Simulation summary

At the r2SCAN+rVV10 level, a Ge dangling bond (back-bonds to two Ge and one Si) near the interface of SiO2 on strain-relaxed Si0.25Ge0.75(001) (0.5 Å into the Si0.25Ge0.75 from interface 2, total charge 0, reaction: Ge• + H2O → Ge-OH + H) (remark: one path at one site in one model; the bonds that change differ from those named; the released atom ends up bonded, not free; may include a change elsewhere in the stack; not checked against measurements) shows a TS energy referenced to the separated reactants, neutral dangling bond and gas-phase H2O of 0.62 eV and an energy of the final state with respect to the neutral dangling bond plus free H2O of -0.14 eV.

At the RPBE level, silicon dangling bond with two Si neighbors and one O neighbor, near the interface between Si(001) and HfO2 (0.4 Å into the Si from interface 1, the upper (001) face of Si against HfO2, total charge 0, reaction: Si• + H2O → Si-OH + H) (remark: one path at one site in one model; the released atom ends up bonded, not free; HSE06 and r2SCAN have different tops; not checked against measurements) shows a TS energy referenced to the separated reactants, neutral dangling bond and gas-phase H2O of 1.52 eV.